Calculated properties

compound  symmetry  system  functional  remark  result
amorphous InGaZnO4  -  O atom (bonded to 1 In, 1 Ga and 2 Zn at 1.86 to 2.20 Å), defect-free, quenched sample 6  LAK on r2SCAN geometries  such values missed their lab check; a learned potential made the glass  ¹⁷O NMR quadrupolar coupling parameter C_Q -2.84 MHz
third intermediate in the aqueous cleavage of the Ge-O bond of GeCl3-OGeH3 (a cluster model of GeO2) by water  -  3 further explicit waters, in pure water, associative path; at this point: adduct  B3LYP-D4/C-PCM  -  interatomic distance r(Ge-O) for the bond to the departing group 1.961 Å
a-Al<sub>2</sub>O<sub>3</sub> (7.2 OH/nm²)  -  Mo(CO)6 adsorbed on a full inhibitor layer of (dimethylamino)dimethyl(octyl)silane (bound by SiMe2(nOct)(NMe2) + H* → SiC10H23* + C2H7N; 2.7 per nm²), less one molecule per cell,, 1.11 nm² cell, gas at 10 Pa  transition-state theory on ωB97M-V//r2SCAN+rVV10  not checked against measurements; one patch of a glass that a learned potential made; the slab has a lower form; with estimated vibrations  log10 of the equilibrium fractional coverage by the intact molecule at 250 °C, ignoring reactions -7.5
gas-phase dissociation TiCp(OH) → TiCp + OH  -  -  ωB97M-V//ωB97X-D3(BJ)  not checked against measurements; a ground state's spin is unsure  bond dissociation energy (BDE) at 0 K 5.51 eV
elementary step Co(CH<sub>3</sub>CH(CH<sub>3</sub>)NCHCNCH(CH<sub>3</sub>)CH<sub>3</sub>)(ads) → Co(ads) + CH<sub>3</sub>CH(CH<sub>3</sub>)NCHCNCH(CH<sub>3</sub>)CH<sub>3</sub>(ads) on the mixed Co/Si-terminated CoSi(100) surface  -  -  optB88-vdW//rev-vdW-DF2  this method puts whole depositions too far uphill  energy change of the surface reaction, each species adsorbed on its own 0.55 eV
a shorted capacitor of tetragonal (P4mm) PbTiO3 (001) between SrO-ended SrVO3(001) electrodes  -  17 cation planes thick, ending in TiO2, cubic perovskite SrVO3 strained to fit the film, abrupt single-domain model  spin-polarized r2SCAN+rVV10 on geometries relaxed without spin  the same calculation in r2SCAN+rVV10 missed its lab check; sensitive to spin; carriers spilled into the film in r2SCAN+rVV10, so barriers and fields reflect a pinned band edge, not the interface; includes any change in the interface's bonding  electron barrier with polarization pointing away from the electrode minus that with it pointing toward the electrode 1.62 eV
reaction Ru(PhEt)(chd)* → Ru(chd)* + PhEt* on Ru(10-15)  -  PhEt: ethylbenzene, chd: 1,3-cyclohexadiene  RPBE//rev-vdW-DF2  a bond is so stretched that an adsorbate may be little more than its pieces; the barrier may be too low, as DFT didn't follow the whole path  E<sub>a</sub> from the adsorbed reactant 0.07 eV
self-trapped holes (a peroxide at charge +2) in amorphous Ga2O3  -  on atoms within a few Å of an O site at the top of the valence band, originally bonded to Ga at 1.81 Å, Ga at 1.90 Å, Ga at 1.94 Å  HISS  a learned potential made the glass; not checked against measurements, and a related check on crystals missed; a single hole may be bound too weakly; one site in one model; includes a lasting rearrangement of the glass  effective electron correlation energy (U) -0.11 eV
S at the symmetric Σ9 (221)[1-10] tilt GB in Mo (bcc)  -  substituting for Mo, 3.36 solute atoms per nm²  DFT-r2SCAN  -  shortest S–Mo interatomic distance 2.35 Å; sulfur solute charge by Bader partitioning -1.22 e; expansion normal to the boundary relative to the clean boundary -0.18 Å
wurtzite AlN  P6<sub>3</sub>mc, #186  Si<sub>Al</sub>-N<sub>i</sub> associate, in its lowest form at each charge  DFT-r2SCAN  not checked against measurements  ΔV<sub>rel</sub> (q = +1, E<sub>F</sub> = E<sub>V</sub>) 7.5 Å3; defect relaxation volume in charge state +1 at E<sub>F</sub> = E<sub>CBM</sub> 14.2 Å3; strain derivative of the defect formation energy, dE_f/dε, for biaxial tension in the (001) plane, q = +1, E<sub>F</sub> at the VBM -117 meV/%; dE_f/dε for uniaxial stress ∥ [100] (ε > 0 in tension, q = +1, E<sub>F</sub> = E<sub>VBM</sub>, min. over orientations) -89 meV/%; maximum strain derivative of the defect formation energy over orientations, uniaxial tension along [100], charge state +1, Fermi level at the VBM 52 meV/%
Cl at the fcc Cu Σ27(115)[1-10] symmetric tilt grain boundary  -  substituting for Cu 1.0 Å from the boundary plane, one solute atom per 1.00 nm²  DFT-r2SCAN  this method missed its lab check  solute segregation energy, referenced to a substitutional site in bulk Cu (negative values favour segregation) -0.53 eV
Sr-doped polar orthorhombic ZrO<sub>2</sub> (Pca2₁) with Sr on 3.12% of cation sites and charge-compensating vacancies on 1.56% of O sites  -  (001) film at +3% biaxial strain, one quasi-random Zr31SrO63 cell  r2SCAN+rVV10  -  average Born effective charge of Sr 2.62 e; average Born effective charge of Zr 5.34 e; average Born effective charge of O -2.67 e
a-Si<sub>3</sub>N<sub>4</sub> with 4.3 NH<sub>2</sub>/nm² and 4.3 NH/nm²  -  reaction N-H* + Ru(C6H6)(chd) → N-Ru(C6H6)(chd·H)* (Ru(C6H6)(chd) = (benzene)(1,3-cyclohexadiene)ruthenium) at a full inhibitor layer of acetic acid (bound by AcOH + NH2* → C2H3O2* + NH3; 4.3 per nm²), 1.16 nm² cell, gas at 10 Pa  transition-state theory on HSE06-D3(BJ)//r2SCAN+rVV10  not checked against measurements; a spectator ligand has slipped on or left its metal; its edge-sharing tetrahedra may be unusually reactive; one patch of a glass that a learned potential made; the slab has a lower form; with estimated vibrations  Arrhenius activation energy of the reaction from the adsorbed state at 250 °C 2.24 eV; log10 of the surface reaction rate constant relative to the adsorbed state, k in s⁻¹, T = 250 °C -8.3; log10(k_−1/s⁻¹) for the reverse step at 250 °C 10.1; log10 of the site-normalized forward reaction rate in s⁻¹ at 250 °C, treating the reaction as irreversible -14.9
O interstitial in an amorphous In-Ga mixed oxide (In:Ga = 1:5 by moles of metal)  -  at a site where it rests at charge 0 as a peroxide ion, with O bonded to Ga at 1.91 Å, Ga at 2.07 Å, and O bonded to Ga at 1.98 Å, Ga at 2.29 Å  DD-PBE0  a learned potential made the glass; not checked against measurements, and a related check on crystals missed; a single hole may be bound too weakly; one site in one model  effective electron correlation energy (U) -0.47 eV
Ta<sub>2</sub>O<sub>5</sub> (amorphous)  -  reaction Ta-O + H2O → Ta-OH + H-O of one molecule with one Ta-O bond, at one 2.05 Å bond picked as typical, with the attacked Ta bonded to 6 O, and the leaving O to 3 Ta at angles of 108° and 124° to the bond  rev-vdW-DF2 on r2SCAN+rVV10 geometries  not checked against measurements; a learned potential made the glass; other bonds change too; the search is unsure in glasses with a metal  reactant complex energy with respect to the isolated molecule and the empty glass 0.31 eV
Au_5 cluster on the clean m-HfO<sub>2</sub>(-111) surface  -  unreacted with the surface  rev-vdW-DF2  the same calculation in r2SCAN+rVV10 missed its lab check; rests on an intact structure that is metastable against reacting with the surface  energy of the heaped or upright form less the flat-lying form -0.06 eV
gaseous Mg(OH)(OiPr)  -  name: hydroxo(isopropoxo)magnesium  ωB97M-V//ωB97X-D3(BJ)  -  weight of Mg-centered 3s orbitals in the relaxed anion's excess-electron orbital 58 %; weight of O-centered 2p orbitals in the relaxed anion's excess-electron orbital 6 %; added-electron orbital character not attributable to occupied free-atom shells (geometry-optimized anion) 32 %; rms radius of the anion orbital holding the extra electron after geometry relaxation 2.6 Å
gaseous CHBrI  -  name: bromoiodomethyl radical  binary-encounter-Bethe (BEB) theory on Hartree-Fock orbitals with an ωB97M-V threshold  not checked against measurements  maximum total electron ionization cross section σ<sub>max</sub> 11.3 Å²; position of the maximum in the electron ionisation cross-section 60 eV
Cd single atom + V_S(top) in free-standing 1H-WS<sub>2</sub> monolayer  -  at the transition state for passing through  r2SCAN+rVV10  -  out-of-plane position relative to the sheet center plane -1.75 Å; Bader charge on the Cd atom 0.64 e; m<sub>Hirshfeld</sub>(Cd) 0.00 μB; N↑ − N↓ 0 μB; minimum Cd–S distance 2.24 Å; minimum Cd–W distance 2.68 Å
substitutional nitrogen impurity (N_O) in amorphous In-Ga-Zn-O of composition In:Ga:Zn = 5:1:3  -  at an O site originally bonded to In at 2.07 Å, Zn at 2.15 Å, In at 2.23 Å, In at 2.34 Å  DFT-HSE06  a learned potential made the glass; not checked against measurements, and a related check on crystals missed; one site in one model; may include the glass's own relaxation  ε(1+/1-) − E<sub>v</sub> 1.82 eV
oxygen vacancy in amorphous In–Ga–O (In:Ga = 2:1)  -  180-atom sample no. 1, Fermi level at the conduction band minimum, against ½O2  DD-PBE0  a learned potential made the glass; not checked against measurements  formation energy of the most favorable site in the +2 charge state 2.28 eV; formation energy of the most favorable site in the 0 charge state 2.50 eV
Cu_5 cluster on Si(100)-(2×1) with Cl on both dimer atoms, one apiece  -  lowest heaped or upright form  r2SCAN+rVV10  an atom lies within the surface  shortest Cu-Cu distance in the cluster 2.29 Å; nearest-neighbour distance to surface Cl 2.16 Å; Q<sub>Bader</sub> of the cluster 0.24 e; net Hirshfeld spin moment of the cluster 0.0 μB; adhesion energy relative to the free cluster frozen in its supported geometry (positive = bound) 5.40 eV
adlayer of dmap on Al-terminated θ-CuAl2(001)  -  1.83 nm² cell, dmap: 1-dimethylamino-2-propoxide  RPBE//rev-vdW-DF2  not checked against measurements; the surface itself rearranges; at best metastable in rev-vdW-DF2; may be far too high, as forms that rebuild the surface were set aside  ⟨ΔE<sub>f</sub>⟩ per adsorbate at 5.5 nm⁻² vs. CH<sub>4</sub>(g), H<sub>2</sub>O(g), NH<sub>3</sub>(g), H<sub>2</sub>(g) 7.28 eV
hydrogen interstitial near the interface between orthorhombic Hf<sub>0.5</sub>Zr<sub>0.5</sub>O<sub>2</sub>(100) and amorphous SiO<sub>2</sub>  -  0.9 Å into the amorphous SiO2 from interface 1, bonded to 1 O at charge +1, bonded to 1 Si at charge -1  DFT-HSE06  one site in one model; a metastable level; the H stays a proton, with its electrons on the stack's own atoms; this method missed its lab check  thermodynamic transition level ε(0/-1) relative to the valence band maximum of amorphous SiO<sub>2</sub> 3.10 eV; E<sub>c</sub> − E(0/-1), amorphous SiO<sub>2</sub> 4.37 eV